the gas-phase addition OsO4 + N2H4 → OsO3(NH2NH)(OH); PBE0-D3(BJ)//ωB97X-D3(BJ) (remark: not checked against measurements; part of the path wasn't followed, so the barrier may be higher); ΔH‡ (298 K, singlet path, vs. separated reactants) 85.6 kJ/mol
free-standing (001) slab of monoclinic (P21/c) ZrO2 with 6 cation layers, p(2×1), clean surfaces, 1 Sn on Zr sites per 54 Å², dopants one cation layer below the surface; r2SCAN+rVV10 (remark: this method missed its lab check); segregation energy from the film's middle (negative if favorable) -0.029 eV per Sn
diamond cubic Si (Fd-3m), Ga on Si's site next to interstitial Ni, charge 0, spin 1/2, about Cs symmetry, nucleus: Ni with 5 Si at 2.31 to 2.36 Å and 1 Ga at 2.37 Å, part of the defect and with the most spin; r2SCAN on HSE06 geometries (remark: transition-metal guests' couplings missed their lab check; the orbital term is left out, and may be large); b(⁶¹Ni) (A∥ = a_iso + 2b) 23.6 MHz
beta-trisilicon tetranitride, Ta_{i} center, μ_tot(q = +3) = 2 μB, μ_tot(q = +2) = 3 μB; HISS (remark: such barriers missed their lab check, and real ones can be far lower); classical hole-capture energy barrier from the crossing of the configuration-coordinate curves, initial charge +2 0.21 eV; activation barrier for capture of a hole at charge +2, Marcus model 0.21 eV